[DFT (PBEsol)] cubic Al₃BN₄ in P4̄3m, (001)-plane biaxial strain: +2.4%: density = 3.249 g/cm³, mean distance to the nearest neighbour = 1.750 Å, shortest distance from B to its first shell of neighbours = 1.664 Å, longest distance from B to its first shell of neighbours = 1.664 Å, strain normal to the (001) plane = -2.491 %
[MACE-MPA-0+D3(BJ) (machine-learned potential)] Ba3ZrSn2O9 in Cmmm (remark: without LO-TO splitting): highest zone-center phonon frequency = 708 cm⁻¹
[DFT (PBEsol)] monoclinic Sn₂Ag₃Ni₃ in Pm, +1.6% uniaxial strain parallel to [100]: density of states within about 0.2 eV of the Fermi level = 0.478 states/eV per atom, energy relative to the unstrained cell = 0.841 meV/atom, uniaxial stress, positive in tension = 1.181 GPa
[PET-OMat-S (machine-learned potential)] TiNbSi4 in Amm2: lowest optical phonon at the zone centre (negative if imaginary) = 147.7 cm⁻¹
[DFT (r2SCAN)] monoclinic Sn₅Ge₁₁ in Pm, +1.6% biaxial (001) strain at constant perpendicular cell length: energy relative to the unstrained cell = 5.531 meV/atom, mean in-plane stress, positive in tension = 2.186 GPa
[PET-OMat-S (machine-learned potential)] tetragonal WMoPb₂O₈ in I4̄, -2% uniaxial strain parallel to [110]: volume = 15.5 Å³ per atom
[PET-OMAD-S+D3(BJ) (machine-learned potential)] trigonal Zn₂PCl in P3m1: volume = 20.8 Å³ per atom
[DFT (LDA)] GeBi2Sb2Te7 in P-3m1, +3% biaxial strain in the (0001) plane: energy relative to the unstrained cell = 12.82 meV/atom, mean in-plane stress, positive in tension = 2.116 GPa
[SevenNet-0 (machine-learned potential)] monoclinic InSc₃N₄ in C2/m, -1.5% biaxial (001) strain at constant perpendicular cell length: energy relative to the unstrained cell = 7.553 meV/atom, mean in-plane stress, positive in tension = -7.059 GPa
[MACE-MPA-0+D3(BJ) (machine-learned potential)] trigonal BiPTe₂ in P3m1: lowest optical phonon at the zone centre (negative if imaginary) = 21.61 cm⁻¹
[PBE+D3(BJ)] trigonal Pt₃Zr₂S₂Se₈ in P3̄m1, +3.6% uniaxial strain parallel to [112̄0]: density of states within about 0.4 eV of the Fermi level = 0.201 states/eV per atom, energy relative to the unstrained cell = 9.958 meV/atom, uniaxial stress, positive in tension = 4.139 GPa
[DFT (PBEsol)] hexagonal MoNbS₄ in P6̄m2, +1% uniaxial strain parallel to [11̄00]: density of states within about 0.2 eV of the Fermi level = 0.430 states/eV per atom
[hybrid DFT (HSE06)] tetragonal AlScN₂ in P4/mmm, (100)-plane biaxial strain: -0.8%: calculated band gap = 1.75 eV
[DFT (PBEsol)] trigonal AuInSb₂ in P3m1: formation energy = 0.11 eV per atom
[DFT (PBE)] tetragonal CrCuBaYO₅ in P4mm: density of states within about 0.2 eV of the Fermi level = 0.291 states/eV per atom, spin polarisation near the Fermi level = 77.76 %, largest spin moment on one atom = 2.406 μB
[PBE+D3(BJ)] trigonal As₃Se₂S in P3̄m1: density of states within about 0.2 eV of the Fermi level = 0.552 states/eV per atom